{"compound": "CaGeP₂O₈", "space_group": "C2/m", "method": "DFT (r2SCAN)", "optical permittivity ε_opt": 2.87, "index of refraction": 1.69, "double refraction": 0.025, "below-gap reflectance": 0.066, "α_el [Å³ per formula unit]": 12.7, "maximum polar LO phonon wavenumber [1/cm]": 1238}
{"compound": "AlV₂C", "space_group": "R3m", "method": "DFT (r2SCAN)", "a-axis plasma energy [eV]": 4.9, "plasma energy along the c axis [eV]": 2.2}
{"compound": "Cr₃GaMn₂Se₈", "space_group": "R-3m", "system": "at T = 300 K", "method": "DFT (r2SCAN)", "κ_L,a [W m-1 K-1]": 7.1, "phonon thermal conductivity along b [W m-1 K-1]": 7.1, "lattice thermal conductivity κ_l in the c direction [W m-1 K-1]": 6.4}
{"compound": "Co₂SiP₄O₁₄", "space_group": "C2/c", "method": "hybrid DFT (HSE06)", "optical permittivity ε_opt": 2.63, "index of refraction": 1.62, "double refraction": 0.021, "below-gap reflectance": 0.056, "α_el [Å³ per formula unit]": 21.1}